- BeHgSn2As4 (I-4): MS-PBEl (remark: doubtful: it includes the strain energy of another functional's geometry) ΔH$_{f}$ -0.1 eV/atom
- Cd3S2Se (P-4m2): PET-OMat-S+D3(BJ) (machine-learned potential) ΔH$_{f}$ -0.6 eV/atom
- monoclinic rubidium nickel zinc oxide (Rb$_{2}$Ni$_{2}$ZnO$_{4}$) (C2/c, #15): PBE+U ΔH$_{f}$ -1.3 eV/atom
- tetragonal iridium tin boride (Ir$_{2}$SnB$_{2}$) (I4/mmm, #139): r²SCAN ΔH$_{f}$ -0.1 eV/atom
- KGeP (P63mc): r²SCAN ΔH$_{f}$ -0.4 eV/atom
- rhombohedral intermetallic MoNi$_{4}$ (R$\bar{3}$m, #166): MACE-MPA-0 (machine-learned potential) ΔH$_{f}$ 0.1 eV/atom
- BaAg2GeSe2Te2 (Fmm2): GGA-PBEsol ΔH$_{f}$ -0.6 eV/atom
- trigonal niobium molybdenum indium carbide (NbMoInC) (P$\bar{3}$m1, #164): GGA-PBEsol ΔH$_{f}$ -0.3 eV/atom